the LaNi₂SnSi(100) surface [No. 107] (8.5 Å thick film) was studied in r2SCAN, where its WF equals 3.89 eV.
Within PBEsol, a mercury-for-indium substitution in Ag₉In₂Sn [No. 164] (doped with 16.7% mercury) is found to have a lattice parameter a of 5.861 Å, a lattice constant c of 7.201 Å, an avg. dopant–NN distance (12 neighbors) of 2.937 Å and a relative variation of the volume per atom of -0.174 %.